Calculations on Co2WAl2 in I4/mmm, No. 139 with DFT-r2SCAN (remark: doubtful) yield an enthalpy of formation of 0.19 eV per atom.

Calculations on RuNi2Ga in P4/mmm with DFT-HSE06 (remark: doubtful: it includes the strain energy of another functional's geometry) yield an enthalpy of formation of -0.22 eV per atom.

Measurements on HgS (P3221) find a formation enthalpy of -58.2 kJ/mol (298 K, red form). Calculations on cinnabar (HgS) in P3221 with LDA+SOC (remark: doubtful: it includes the strain energy of another functional's geometry) yield an enthalpy of formation of -0.23 eV per atom.

Calculations on Mg4ScSe5 in I4/mmm, No. 139 with rSCAN (remark: doubtful: it includes the strain energy of another functional's geometry) yield an enthalpy of formation of -1.50 eV per atom.

Calculations on TaVIr2 in I4mm, No. 107 with DFT-PBEsol yield an enthalpy of formation of -0.54 eV per atom.

With DFT-PBEsol, we obtain for ordered Mg0.5Zn0.5Sc2Ag in R-3m, No. 166 an enthalpy of formation of -0.24 eV per atom.

Calculations on LaY5IrSe2 in Amm2, No. 38 with DFT-r2SCAN yield an enthalpy of formation of -1.02 eV per atom.

With DFT-PBEsol, we obtain for V2Cu in P-3m1, No. 164 an enthalpy of formation of 0.19 eV per atom.

Calculations on Sn4SeS5Te2 in P1 with DFT (LDA) (remark: doubtful: it includes the strain energy of another functional's geometry) yield an enthalpy of formation of -0.35 eV per atom.

With DFT-r2SCAN, we obtain for Pt2PdMn3 in P3m1, No. 156 (remark: not the ground state) an enthalpy of formation of -0.25 eV per atom.

With DFT-r2SCAN, we obtain for InSc2BSb4 in P-4m2, No. 115 an enthalpy of formation of -0.03 eV per atom.

With MS1, we obtain for BaCoSn3 in I4mm, No. 107 (remark: doubtful: it includes the strain energy of another functional's geometry) an enthalpy of formation of -0.41 eV per atom.

Calculations on Be3HgZn3Se7 in R3m, No. 160 with DFT-r2SCAN yield an enthalpy of formation of -0.73 eV per atom.

With DFT-PBEsol, we obtain for MgSnO3 (magnesium metastannate) in R32, No. 155 an enthalpy of formation of -2.19 eV per atom.

Calculations on Ba2Zn2Pb in C2/c, No. 15 with DFT-r2SCAN yield an enthalpy of formation of -0.38 eV per atom.

Calculations on Cu2HgSiSe4 in Pmn21 with DFT-PBEsol yield an enthalpy of formation of -0.28 eV per atom.